Computed values

ωB97M(2)//PBE0-D3(BJ) run on gas-phase reaction Bi(OtBu)3 + H2O → Bi(OH)(OtBu)2 + tBuOH (remark: not checked against measurements; the barrier from the reactants' complex may be much higher) finished: Δ‡H (one step, 298 K, from separated reactants) = 23.7 kJ/mol
ωB97M-V//PBE0-D3(BJ) run on gas-phase reaction GaCp + H2O → Ga(OH) + CpH (remark: not checked against measurements; the barrier from the reactants' complex may be much higher) finished: Δ‡H (one step, 298 K, from separated reactants) = 75.3 kJ/mol, Gibbs free energy of activation at 298 K and 1 bar (one step, relative to separated reactants) = 114 kJ/mol, Gibbs free energy of activation at 500 K and 1 bar (one step, relative to separated reactants) = 141 kJ/mol, Gibbs free energy of activation at 700 K and 1 bar (one step, relative to separated reactants) = 168 kJ/mol
r²SCAN-D4//ωB97X-D3(BJ) run on the gas-phase abstraction RhCl3 + H → RhCl2 + HCl (remark: the same calculation in ωB97M-V missed its lab check on activation energies; the saddle lies below the separated products; a ground state's spin is unsure) finished: enthalpy change from separated reactants to the quartet-path TS at 298 K = -204.6 kJ/mol
CCSD(T)//ωB97X-D3(BJ) run on gas-phase abstraction reaction of H atoms with WOCl4 to give WOCl3 and HCl (remark: the same calculation in ωB97M-V missed its lab check on activation energies; strong spin-orbit coupling is left out; its basis overbinds saddles with such heavy atoms, so the barrier is probably too low) finished: ΔH‡(298 K) relative to separated reactants on the doublet surface = 9.5 kJ/mol
r²SCAN-D4//PBE0-D3(BJ) run on the gas-phase reaction PH2(NH2) → PH + NH3 (remark: not checked against measurements; the products need a change of spin) finished: single-step barrier height in enthalpy at 298 K = 228.6 kJ/mol
ωB97M-V//PBE0-D3(BJ) run on the gas-phase reaction Si(OiPr)4 → SiH(OiPr)3 + Me2CO (remark: not checked against measurements) finished: single-step barrier height in enthalpy at 298 K = 292.3 kJ/mol, ΔG‡ (298 K, 1 bar), one step = 294 kJ/mol, ΔG‡ (500 K, 1 bar), one step = 294 kJ/mol, ΔG‡ (700 K, 1 bar), one step = 293 kJ/mol
PW6B95-D3(BJ)//ωB97X-D3(BJ) (ωB97X-V for some structures) run on gas-phase conversion of MoOCl4 to MoO(SiH3)Cl3 via silylation by SiH4 with release of HCl (remark: not checked against measurements) finished: enthalpic barrier at 298 K from infinitely separated reactants along the singlet reaction path = 111.0 kJ/mol
r²SCAN-D4//ωB97X-D3(BJ) run on the gas-phase reaction HfCpCl3 + cyclo[CH2SiH2CH2SiH2] → Hf(CH2SiH2CH2SiH2(cyclo[CHCHCHCHCH]))Cl3, second reactant: a molecular model of a carbosilane ring of two Si; surface modeled: a low-k organosilicate (remark: not checked against measurements; another of the model's groups binds in the highest saddle, which may lie too low) finished: enthalpic barrier at 298 K from infinitely separated reactants along the singlet reaction path = 197.1 kJ/mol